{"formula": "wurtzite GaN", "sg": "P6₃mc", "case": "manganese–boron defect pair (MnGa–BGa), charge 0, spin 2, about C1 symmetry, nucleus: Ga with 4 N at 1.93 to 1.96 Å, 3.28 Å from the atom with the most spin", "xc": "HSE06 hybrid DFT", "CQ(⁶⁹Ga) [MHz]": 2.12, "η": 0.60, "Voronoi spin population of the atom [electrons]": 0.011, "PAW-sphere s spin population of the atom [electrons]": 0.003, "atomic p spin population ρp (PAW sphere) [electrons]": 0.005, "d-orbital spin population in the atom's PAW sphere [electrons]": 0.002}